{"formula": "bare Si0.5Ge0.5(100), with buckled dimers (p(2×2))", "case": "etch step (*Ge)2(*SiBr)GeBr → (*Ge)2GeBr2 + *Si (Br moving from its neighbour; once the site has reacted with 1 Br2), cell area 1.22 nm²", "xc": "rev-vdW-DF2//r2SCAN+rVV10", "remark": "not checked against measurements; one random arrangement of the alloy; other bonds change too", "reaction energy (to the product, at the best site found) [eV]": 2.17}
{"formula": "clean (110) surface of molybdenum", "case": "reaction Mo(MeCp)(CO)2(NO) → O* + C8H7MoNO2* (Mo(MeCp)(CO)2(NO) = dicarbonyl(methylcyclopentadienyl)(nitrosyl)molybdenum) at a full inhibitor layer of acetylacetone (enol) (bound by Hacac → C5H7O2* + ½ H2; 3.3 per nm²), less one molecule per cell,, supercell area of 1.54 nm²", "xc": "rev-vdW-DF2//r2SCAN+rVV10", "remark": "not checked against measurements; a spectator ligand has slipped on or left its metal", "reaction energy (from the separated reactants to the adsorbed products) [eV]": -3.59}
{"formula": "amorphous SiO2 with 4.1×10¹⁴ OH/cm²", "case": "reaction O-H* + HfCl4 → O-HfCl3* + HCl at a full inhibitor layer of trimethoxy(propyl)silane (bound by Si(nPr)(OMe)3 + H* → SiC5H13O2* + CH4O; 2.8 per nm²), supercell area of 1.45 nm²", "xc": "HSE06-D3(BJ)//r2SCAN+rVV10", "remark": "not checked against measurements; one patch of a glass that a learned potential made; the separated products may be too high; the slab has a lower form", "reaction energy (from the separated reactants to the separated products) [eV]": 0.52}
{"formula": "clean (0001) surface of ruthenium", "case": "reaction [C2H3O2]* + Ru(tmm)(CO)3 → [C2H3O2]Ru(tmm)(CO)2* + CO (Ru(tmm)(CO)3 = tricarbonyl(trimethylenemethane)ruthenium) at a full inhibitor layer of acetic acid (bound by AcOH → C2H3O2* + ½ H2; 7.6 per nm²), supercell area of 1.57 nm²", "xc": "optB88-vdW//r2SCAN+rVV10", "remark": "not checked against measurements", "reaction energy (from the separated reactants to the adsorbed products) [eV]": 1.19, "reaction energy (from the separated reactants to the separated products) [eV]": 1.37}
{"formula": "the reaction Al(CH3CH(CH2)CH3)2* + Co(tmeda)Cl2* → Al(CH3CH(CH2)CH3)2Cl* + Co(tmeda)Cl* on Al/Co-terminated CoAl(110)", "case": "tmeda: tetramethylethylenediamine", "xc": "optB88-vdW//rev-vdW-DF2", "remark": "this method puts whole depositions too far uphill", "reaction energy (each species adsorbed separately) [eV]": -0.64}
{"formula": "SiCl2CH2CHCH2(ads) → CH2CHCH2(ads) + SiCl2(ads) on PtSi(011) with Si termination, axes b < a < c", "xc": "r2SCAN+rVV10//rev-vdW-DF2", "remark": "not checked against measurements", "reaction energy (each species adsorbed separately) [eV]": 0.31}
{"formula": "clean (110) surface of tungsten", "case": "reaction [S]* + MoF6 → F* + [S]MoF5* at a full inhibitor layer of butanethiol (bound by BuSH → C4H9* + S* + ½ H2; 2.7 per nm²), supercell area of 1.48 nm²", "xc": "rev-vdW-DF2//r2SCAN+rVV10", "remark": "not checked against measurements", "reaction energy (from the separated reactants to the adsorbed products) [eV]": -1.18, "reaction energy (from the separated reactants to the separated products) [eV]": 4.00}
{"formula": "a-Si3N4 surface bearing 4.3 NH2 groups and 4.3 NH groups per nm²", "case": "reaction N-H* + Hf(NMe2)4 → N-Hf(NMe2)3* + HNMe2 (Hf(NMe2)4 = tetrakis(dimethylamido)hafnium) at a full inhibitor layer of butyltrihydroxysilane (bound by Si(nBu)(OH)3 + NH2* → SiC4H11O3* + NH3; 3.4 per nm²), less one molecule per cell,, supercell area of 1.16 nm²", "xc": "rev-vdW-DF2//r2SCAN+rVV10", "remark": "not checked against measurements; its edge-sharing tetrahedra may be unusually reactive; one patch of a glass that a learned potential made; the reference layer relaxed to a lower form; the separated products may be too high; the slab has a lower form", "reaction energy (from the separated reactants to the separated products) [eV]": 0.00}
{"formula": "OSG network (SiCOH) of composition Si22C22O33H66 with as many CH3 groups as silicon atoms", "case": "reaction Si-CH3 + HCl → Si-Cl + CH4 of one molecule with one Si-CH3 bond, single typical site: bond length 1.84 Å, Si under attack with 3 O and 1 C neighbors, departing C with 3 H and 1 Si neighbors and angles to the bond of 110°, 111° and 112°", "xc": "PBE0-D3(BJ) on r2SCAN+rVV10 geometries", "remark": "the same calculation in r2SCAN+rVV10 missed its lab check on reaction energies; the glass is a bond-switching model", "reaction energy (from the free gas and the empty glass, with the by-product removed to the gas, negative if favourable) [eV]": -1.08}
{"formula": "amorphous Al2O3 with 7.2×10¹⁴ OH/cm²", "case": "reaction O-H* + MoO2Cl2 → O-MoO2Cl* + HCl at a full inhibitor layer of trichloro(propyl)silane (bound by Si(nPr)Cl3 + H* → SiC3H7Cl2* + HCl; 2.7 per nm²), supercell area of 1.11 nm²", "xc": "ωB97M-V//r2SCAN+rVV10", "remark": "not checked against measurements; one patch of a glass that a learned potential made; the separated products may be too high; the slab has a lower form", "reaction energy (from the separated reactants to the separated products) [eV]": 0.12}
{"formula": "Al(CH3)Br2* dissociation to Al(CH3)Br* + Br* on the Al3Sc(111) surface exposing both Al and Sc", "xc": "r2SCAN+rVV10//rev-vdW-DF2", "remark": "this method puts whole depositions too far uphill", "reaction energy (each species adsorbed separately) [eV]": -0.22}
{"formula": "Ti(NH2)I4* dissociation to Ti(NH2)I3* + I* on the TiN(100) surface exposing both N and Ti", "xc": "rev-vdW-DF2", "remark": "this method puts whole depositions too far uphill", "reaction energy (each species adsorbed separately) [eV]": -1.08}